We ran DFT (r2SCAN) on TiWN (P3m1) and found that its bulk modulus B0 is 276 GPa.